monoclinic zirconium dioxide (space group No. 14), (N_O + Hf_Zr) complex, charge +2, spin 1/2, on the O site with 3 Zr at a mean 2.09 Å, about C1 symmetry, nucleus: O with 3 Zr at 2.07 to 2.17 Å, 2.63 Å from the atom with the most spin | HSE06 | smallest-magnitude principal value of the ¹⁷O hyperfine tensor: 0.19 MHz | principal component of A(¹⁷O) with the second-largest magnitude: -0.21 MHz | oxygen-17 hyperfine interaction tensor eigenvalue farthest from zero: -14.3 MHz | core-polarisation term of the isotropic ¹⁷O HFCC: 3.80 MHz
rutile germania, (Si_Ge + N_O) complex, charge 0, spin 1/2, about C2v symmetry, nucleus: O with 3 Ge at 1.87 to 1.92 Å, 2.72 Å from the atom with the most spin, mean of 4 alike | HSE06 | smallest-magnitude principal value of the ¹⁷O hyperfine tensor: -2.90 MHz | principal component of A(¹⁷O) with the second-largest magnitude: -3.14 MHz | oxygen-17 hyperfine interaction tensor eigenvalue farthest from zero: -12.1 MHz | core-polarisation term of the isotropic ¹⁷O HFCC: 2.04 MHz
monoclinic HfO2 (space group P21/c), S on O's site next to Ti on Hf's site, charge -1, spin 1/2, on the O site with 3 Hf at a mean 2.08 Å, about C1 symmetry, nucleus: O with 1 Ti at 2.02 Å and 3 Hf at 2.10 to 2.20 Å, 2.02 Å from the atom with the most spin | HSE06 | smallest-magnitude principal value of the ¹⁷O hyperfine tensor: -3.07 MHz | principal component of A(¹⁷O) with the second-largest magnitude: 4.20 MHz | oxygen-17 hyperfine interaction tensor eigenvalue farthest from zero: 5.65 MHz | core-polarisation term of the isotropic ¹⁷O HFCC: 1.13 MHz
corundum (aluminum oxide), (Zr_Al + Ge_Al) complex, charge +1, spin 1/2, about C3 symmetry, nucleus: O with 1 Ge at 1.82 Å and 3 Al at 1.88 to 2.06 Å, 1.82 Å from the atom with the most spin, mean of 3 alike | HSE06 (remark: this charge is never the stable one) | smallest-magnitude principal value of the ¹⁷O hyperfine tensor: -42.4 MHz | principal component of A(¹⁷O) with the second-largest magnitude: -42.5 MHz | oxygen-17 hyperfine interaction tensor eigenvalue farthest from zero: -69.7 MHz | core-polarisation term of the isotropic ¹⁷O HFCC: 6.42 MHz
hafnium silicate (space group No. 141), (Hᵢ + Si_Hf) complex, charge 0, spin 1/2, about C1 symmetry, nucleus: O with 1 Si at 1.61 Å and 1 Hf at 2.15 Å, 2.54 Å from the atom with the most spin | HSE06 (remark: this charge is never the stable one) | smallest-magnitude principal value of the ¹⁷O hyperfine tensor: -69.8 MHz | principal component of A(¹⁷O) with the second-largest magnitude: -70.0 MHz | oxygen-17 hyperfine interaction tensor eigenvalue farthest from zero: -93.3 MHz | core-polarisation term of the isotropic ¹⁷O HFCC: 5.15 MHz
beta-gallium(III) oxide, (Sn_Ga + Mg_Ga) complex, charge +1, spin 1/2, on the Ga site with 6 O at a mean 2.00 Å and the Ga site with 6 O at a mean 2.00 Å, about C1 symmetry, nucleus: O with 2 Ga at 1.81 to 1.82 Å and 1 Mg at 1.98 Å, 2.89 Å from the atom with the most spin | HSE06 | smallest-magnitude principal value of the ¹⁷O hyperfine tensor: 0.00 MHz | principal component of A(¹⁷O) with the second-largest magnitude: 0.16 MHz | oxygen-17 hyperfine interaction tensor eigenvalue farthest from zero: -15.1 MHz | core-polarisation term of the isotropic ¹⁷O HFCC: 4.01 MHz
ordered Hf₀.₅Zr₀.₅O₂ (space group No. 7), (Oᵢ + W_Hf) complex, polar orthorhombic phase, Hf and Zr in alternate (001) planes, charge -2, spin 1, about C1 symmetry, nucleus: O with 1 W at 2.08 Å, 2 Zr at 2.13 to 2.30 Å and 1 Hf at 2.24 Å, 2.08 Å from the atom with the most spin | HSE06 | smallest-magnitude principal value of the ¹⁷O hyperfine tensor: -0.87 MHz | principal component of A(¹⁷O) with the second-largest magnitude: -5.09 MHz | oxygen-17 hyperfine interaction tensor eigenvalue farthest from zero: 5.14 MHz | core-polarisation term of the isotropic ¹⁷O HFCC: 1.62 MHz
rutile tin dioxide (space group No. 136), Ru_Sn, charge +1, spin 3/2, about D2h symmetry, nucleus: O with 1 Ru at 1.98 Å and 2 Sn at 2.11 Å, 1.98 Å from the atom with the most spin, mean of 2 alike | HSE06 | smallest-magnitude principal value of the ¹⁷O hyperfine tensor: -0.06 MHz | principal component of A(¹⁷O) with the second-largest magnitude: 4.64 MHz | oxygen-17 hyperfine interaction tensor eigenvalue farthest from zero: -9.75 MHz | core-polarisation term of the isotropic ¹⁷O HFCC: 3.69 MHz
anatase titanium dioxide (space group No. 141), Bi_Ti, charge 0, spin 1/2, about D2d symmetry, nucleus: O with 2 Ti at 1.89 to 1.96 Å and 1 Bi at 2.11 Å, 2.11 Å from the atom with the most spin, mean of 4 alike | HSE06 (remark: this charge is never the stable one) | smallest-magnitude principal value of the ¹⁷O hyperfine tensor: -47.6 MHz | principal component of A(¹⁷O) with the second-largest magnitude: -48.0 MHz | oxygen-17 hyperfine interaction tensor eigenvalue farthest from zero: -87.6 MHz | core-polarisation term of the isotropic ¹⁷O HFCC: 10.4 MHz
magnesium oxide (space group No. 225), (Vac_O + N_O) complex, charge +2, spin 1/2, about C2 symmetry, nucleus: O with 6 Mg at 2.07 to 2.17 Å, 2.9 Å from the atom with the most spin, mean of 2 alike | HSE06 | smallest-magnitude principal value of the ¹⁷O hyperfine tensor: 0.01 MHz | principal component of A(¹⁷O) with the second-largest magnitude: -0.13 MHz | oxygen-17 hyperfine interaction tensor eigenvalue farthest from zero: -11.1 MHz | core-polarisation term of the isotropic ¹⁷O HFCC: 2.76 MHz